DFT results

Calculations on a neutral Br-on-Tl antisite in Tl2PdBr4 (space group P4/mmm) (28-atom cell, from the pure elements) with DFT-HSE06 yield an energy of formation of 3.84 eV.
Calculations on monoclinic Na₂ScSbS₄ (space group P2/m) with SG4 yield a Debye temperature ΘD from the average sound velocity of 368.2 K.
Calculations on a neutral germanium vacancy (V(Ge)) in rhombohedral SrCoGe₂ (space group R3̄m) (32-site supercell, all Δμ = 0 relative to the elemental phases) with DFT-r2SCAN yield an energy of formation of 1.50 eV.
With DFT-HSE06, we obtain for a neutral fluorine vacancy (V(F)) in tetragonal LaRhPF (space group P4/nmm) (32-site supercell, all Δμ = 0 relative to the elemental phases) (remark: doubtful: it includes the strain energy of another functional's geometry) an energy of formation of 5.79 eV.